DFT results

non-crystalline ZrO2-HfO2 (37 mol% HfO2, balance ZrO2)
functional: r2SCAN with HSE06's shift
remark: a learned potential made the glass
theoretical optical gap E_opt from Tauc extrapolation: 5.08 eV
refractive index at a wavelength of 633 nm: 2.169

amorphous Si61H34O5 at 1.906 g/cm³
functional: r2SCAN+rVV10
remark: a learned potential made the glass
elastic modulus (E): 56.5 GPa
mean coordination number (MCN): 3.84
mean nearest-neighbour bond distance: 2.283 Å
per-atom formation energy: -0.0391 eV per atom
P: 1.3 GPa

non-crystalline Ge17Si16Sb22Te45 (at.%)
functional: r2SCAN+rVV10
remark: a learned potential made the glass
mass per unit volume: 5.190 g/cc
elastic modulus (E): 27.1 GPa
mean coordination number (MCN): 2.90
mean nearest-neighbour bond distance: 2.670 Å
per-atom formation energy: 0.0644 eV per atom

non-crystalline Ga29Ge38Se33 (at.%)
functional: DFT-r2SCAN
remark: a learned potential made the glass
total dielectric constant (electronic + ionic): 17.3

non-crystalline Ge34As26Te40 (at.%)
functional: DFT-r2SCAN
remark: a learned potential made the glass
total dielectric constant (electronic + ionic): 23.8

non-crystalline C52H48 (1.373 g/cm3)
functional: r2SCAN+rVV10
remark: a learned potential made the glass
elastic modulus (E): 37.9 GPa
mean coordination number (MCN): 3.30
mean nearest-neighbour bond distance: 1.442 Å
per-atom formation energy: 0.0654 eV per atom
P: 1.2 GPa

non-crystalline Si0.69Ca0.31O0.99N0.47
functional: r2SCAN with HSE06's shift
remark: a learned potential made the glass
theoretical optical gap E_opt from Tauc extrapolation: 5.53 eV
refractive index at a wavelength of 633 nm: 1.746

non-crystalline Bi2O3–ZnO (53.8 mol% Bi2O3, 46.2 mol% ZnO)
functional: r2SCAN+rVV10
remark: a learned potential made the glass
mass per unit volume: 8.016 g/cc
elastic modulus (E): 49.7 GPa
average cation coordination number: 4.60
mean nearest-neighbour bond distance: 2.180 Å
per-atom formation energy: -1.33 eV per atom

non-crystalline Si0.8Ca0.2O0.83N0.65
functional: r2SCAN+rVV10
remark: a learned potential made the glass
mass per unit volume: 2.804 g/cc
elastic modulus (E): 129 GPa
average cation coordination number: 4.42
mean nearest-neighbour bond distance: 1.898 Å
per-atom formation energy: -2.17 eV per atom

amorphous Sb16Ge9Se75
functional: r2SCAN+rVV10
remark: a learned potential made the glass
mass per unit volume: 4.657 g/cc
elastic modulus (E): 16.2 GPa
mean coordination number (MCN): 2.39
mean nearest-neighbour bond distance: 2.489 Å
per-atom formation energy: -0.0915 eV per atom

non-crystalline Si0.57B0.33Al0.1O1.39N0.26
functional: r2SCAN+rVV10
remark: a learned potential made the glass
mass per unit volume: 2.159 g/cc
elastic modulus (E): 63.8 GPa
average cation coordination number: 3.65
mean nearest-neighbour bond distance: 1.589 Å
per-atom formation energy: -2.49 eV per atom

amorphous Sn37Mg26In23Ga14 oxide
functional: r2SCAN+rVV10
remark: a learned potential made the glass
mass per unit volume: 5.751 g/cc
elastic modulus (E): 121 GPa
average cation coordination number: 5.38
mean nearest-neighbour bond distance: 2.058 Å
per-atom formation energy: -2.04 eV per atom

non-crystalline Al2O3–Nb2O5 (76 mol% Al2O3, 24 mol% Nb2O5)
functional: r2SCAN with HSE06's shift
remark: a learned potential made the glass
theoretical optical gap E_opt from Tauc extrapolation: 4.31 eV
refractive index at a wavelength of 633 nm: 1.850

non-crystalline La2O3–HfO2–SiO2–Nb2O5 (20.8 mol% La2O3, 37.6 mol% HfO2, 28.2 mol% SiO2, 13.4 mol% Nb2O5)
functional: r2SCAN with HSE06's shift
remark: a learned potential made the glass
theoretical optical gap E_opt from Tauc extrapolation: 4.75 eV
refractive index at a wavelength of 633 nm: 1.978

non-crystalline Si0.68Ca0.32O1.16N0.35
functional: r2SCAN with HSE06's shift
remark: a learned potential made the glass
theoretical optical gap E_opt from Tauc extrapolation: 5.55 eV
refractive index at a wavelength of 633 nm: 1.690

amorphous Hf44Zr31Al25 oxynitride with 28% N
functional: r2SCAN with HSE06's shift
remark: a learned potential made the glass
theoretical optical gap E_opt from Tauc extrapolation: 3.60 eV
refractive index at a wavelength of 633 nm: 2.257

non-crystalline Ge33Te49S18 (at.%)
functional: DFT-r2SCAN
remark: a learned potential made the glass
total dielectric constant (electronic + ionic): 21.6

amorphous Hf84Mg16 oxide
functional: DFT-r2SCAN
remark: a learned potential made the glass
total dielectric constant (electronic + ionic): 18.0

non-crystalline HfO2–SiO2–MgO–Al2O3 (46.4 mol% HfO2, 37.1 mol% SiO2, 13.4 mol% MgO, 3.1 mol% Al2O3)
functional: r2SCAN with HSE06's shift
remark: a learned potential made the glass
theoretical optical gap E_opt from Tauc extrapolation: 5.92 eV
refractive index at a wavelength of 633 nm: 1.831

non-crystalline HfO0.88N0.75
functional: r2SCAN with HSE06's shift
remark: a learned potential made the glass
theoretical optical gap E_opt from Tauc extrapolation: 3.28 eV
refractive index at a wavelength of 633 nm: 2.427

non-crystalline SnO2–ZnO–HfO2–In2O3 (36.5 mol% SnO2, 32 mol% ZnO, 21 mol% HfO2, 10.5 mol% In2O3)
functional: r2SCAN with HSE06's shift
remark: a learned potential made the glass
refractive index at a wavelength of 633 nm: 2.073

amorphous Ge25Sb20Se31Te24
functional: DFT-r2SCAN
remark: a learned potential made the glass
total dielectric constant (electronic + ionic): 31.4

amorphous Zn57In25Ga18 oxide
functional: DFT-r2SCAN
remark: a learned potential made the glass
total dielectric constant (electronic + ionic): 14.3

amorphous silicon yttrium oxynitride (Y/(Si+Y) = 0.12, N/(N+O) = 0.79)
functional: r2SCAN with HSE06's shift
remark: a learned potential made the glass
theoretical optical gap E_opt from Tauc extrapolation: 4.52 eV
refractive index at a wavelength of 633 nm: 1.993